Calculated properties

We ran rev-vdW-DF2 on HCl on O/Ru(0001) at an O precoverage of 9.8 atoms/nm² (1.02 nm² surface supercell) and found that its shortest Cl-Ru distance (adsorbate Cl, surface Ru) is 2.55 Å and its Cl–H bond length in the adsorbate is 1.32 Å.